1. monoclinic Ag2CO3: rSCAN effective mass of electrons 0.68 mₑ
2. CdSr2P2 (Ibam): PBE effective mass of electrons 0.90 mₑ